DFT results

Hf2Zn (space group No. 139), (102) slab | r²SCAN+rVV10 | surface energy 2.25 J/m2